DFT results

PBEsol+DMFT gives Co2AgAl3 in P4/mmm a largest lasting moment of a d shell in the paramagnet of 0.213 μB and a largest instantaneous moment of a d shell of 1.321 μB. r2SCAN+SOC predicts that cubic Ca1 In1 La1 Sn1 in F-43m has a density of states within about 0.4 eV of the Fermi level of 0.606 states/eV per atom. BEEF-vdW predicts that La2CuAuIn6 in Amm2 has a calculated band gap of 0.00 eV. MACE-MPA-0 (machine-learned potential) predicts that a (0 0 1) slab of orthorhombic Co3 Ni1 Pd1 in Cmcm (film 8.1 angstroms in thickness) has a surface energy of 1.88 J/m2. LAK predicts that the (110) surface of Na2LiRhH6 in Fm-3m (10.2 Å film) (remark: doubtful: it includes the strain energy of another functional's geometry) has a surface energy of 0.59 J/m2. LDA predicts that a neutral Li interstitial in ZrPt3S2Se6 in P3m1 (36-atom cell) has a density of states within about 0.4 eV of the Fermi level of 0.272 states/eV per atom. PBEsol predicts that the (101) surface of TiW2 in I4/mmm (11.9 Å film) has a work function of 4.12 eV. r2SCAN predicts that a silicon-for-antimony substitution (SiSb) (site 1 of 3) in monoclinic Al2 In2 P1 Sb3 in Pm (site fraction 1/12) has a calculated gap between filled and empty levels of 0.000 eV. r2SCAN gives tetragonal Hf5 Mn1 Rh4 in P4/mmm a volume of 16.8 Å³/atom. HSE06 gives the neutral tellurium vacancy (VTe) (6-fold site) in a sheet of Bi2 S3 Sb2 Te3 (cell size N_atoms = 20) a calculated widest gap near the Fermi level of 0.674 eV and a calculated gap between filled and empty levels of 0.217 eV. PBEsol gives the (001) surface of Sc2N in I41/amd (9.5 Å film) a work function of 2.84 eV. r2SCAN predicts that an yttrium-for-barium substitution (YBa) (8-fold site) in monoclinic Ba3 Sn2 Zn2 in C2/m (site fraction 1/12) has a density of states within about 0.4 eV of the Fermi level of 0.587 states/eV per atom. BEEF-vdW predicts that the neutral magnesium vacancy (VMg) (site 2 of 3) in orthorhombic Mg5 Y3 in Cmmm (cell size N_atoms = 32) has a density of states within about 0.4 eV of the Fermi level of 0.913 states/eV per atom. r2SCAN+D3(BJ) gives the neutral tellurium vacancy (VTe) in tetragonal Ag1 Sc1 Te2 in P-421m (32-atom supercell, elemental reference states) a defect formation energy of 2.62 eV. v2-sregTM gives a germanium-for-indium substitution (GeIn) in cubic In1 Pd1 Pt1 Sc1 in F-43m (site fraction 1/8) a density of states within about 0.4 eV of the Fermi level of 0.484 states/eV per atom. B1WC predicts that monoclinic Mg1 S1 Se2 Te3 Zn5 in Pm has a calculated band gap of 1.92 eV. MACE-MPA-0 (machine-learned potential) gives a (1 0 0) slab of orthorhombic Ba1 Eu2 Ni1 O5 in Immm (film 5.7 angstroms in thickness) a surface energy of 1.22 J/m2. HSE06 gives a tantalum-for-yttrium substitution (TaY) (13-fold site) in orthorhombic Co2 Y6 Zn1 in Immm (site fraction 1/24) a density of states within about 0.4 eV of the Fermi level of 0.713 states/eV per atom. r2SCAN predicts that YSc3O6 in Pmn21 has a density of 4.801 g/cm³, a mean distance to the nearest neighbour of 2.123 Å, a lattice constant a of 3.118 Å, a lattice constant b of 5.728 Å, a lattice constant c of 12.38 Å and a mean distance from Sc to its 7 nearest neighbours of 2.250 Å. HSE06 gives cubic Al2 Rh1 in Fm-3m a density of states within about 0.4 eV of the Fermi level of 0.376 states/eV per atom. HSE03 gives the neutral silver vacancy (VAg) (site 5 of 7) in orthorhombic Ag14 Pd1 Pt1 in Amm2 (cell size N_atoms = 32) a density of states within about 0.4 eV of the Fermi level of 0.266 states/eV per atom. MS-B86bl gives a (0 0 1) slab of orthorhombic Al3 Ir1 in Cmcm (film 16.9 angstroms in thickness) a density of states within about 0.2 eV of the Fermi level of 0.273 states/eV per atom. MS-B86bl gives the neutral zirconium vacancy (VZr) (12-fold site) in tetragonal Ag1 Pd1 Zr4 in P4/mmm (cell size N_atoms = 24) a density of states within about 0.4 eV of the Fermi level of 0.838 states/eV per atom. OFR2 predicts that the neutral strontium vacancy (VSr) in rhombohedral B1 P1 Pt6 Sr2 in R-3m (30-atom supercell, elemental reference states) (remark: doubtful: it includes the strain energy of another functional's geometry) has a defect formation energy of 4.08 eV. SevenNet-0 (machine-learned potential) predicts that Sn substituting for Ir in CuIrS2 in P21/m (1 in 8) has a substitution energy of -0.11 eV. r2SCAN gives tetragonal Ga1 Pb1 V4 in P4/mmm a volume of 15.2 Å³/atom. r2SCAN predicts that trirutile-type nickel tantalate has a net moment of 0.22 μB/atom. As measured, KMnCl3 (orthorhombic, Pnma) has an ordered moment of 3.78 μB (for Mn, 1.4 K). r2SCAN+rVV10 gives monoclinic potassium manganese chloride in P21/m (remark: not the ground state) a largest spin moment on one atom of 4.439 μB. PBEsol predicts that a (0 0 1) slab of monoclinic Al2 Ge1 La8 in C2/m (film 6.7 angstroms in thickness) has a surface energy of 0.93 J/m2. AM05 gives a manganese-for-ruthenium substitution (MnRu) in C54 RuAl2 (site fraction 1/16) (remark: doubtful: it includes the strain energy of another functional's geometry) a substitution energy of 1.64 eV. PBEsol gives Hf2Nb3C2N3 in C2/m a volume of 11.2 Å³/atom. r2SCAN gives rhombohedral P1 Sr2 in R-3m an energy of formation of -1.02 eV/atom.